Simulation summary

Calculations on GeIn2O7Si (space group No. 8) with DFT (PBE) yield a mean interatomic distance between indium and its 6 nearest neighbouring atoms of 2.205 Å.

Calculations on Sc3InN4 (space group P2/c) with DFT (r2SCAN) yield a mean interatomic distance between indium and its 6 nearest neighbouring atoms of 2.326 Å.